Computed values

With r2SCAN meta-GGA, we obtain for a neutral Si vacancy (site 4 of 5) in GeSi11 [P31m] (36-atom cell) an average nearest-neighbor outward relaxation at the defect site of -0.092 Å and a maximum host-atom displacement of 0.230 Å.
With DFT-LDA, we obtain for Mo replacing As (Mo_As) (6-fold site) in monoclinic As2Te3 (12.5% Mo) a total magnetic moment per cell of 2.97 Bohr magnetons and a largest local spin magnetic moment μ_spin of 2.482 Bohr magnetons.
With WC, we obtain for Hf replacing Zr (Hf_Zr) (13-fold site) in Zr5Ru [C2/m, No. 12] (1 in 30) an average DOS within approximately ±0.4 eV of the Fermi level of 1.182 states/eV per atom.
With HSE06 hybrid DFT, we obtain for neutral F at an interstitial site (F_i) in MgV2ZrO6 [R3, No. 146] (40-atom cell, from the pure elements) (remark: doubtful: it includes the strain energy of another functional's geometry) an energy of formation of -0.70 eV.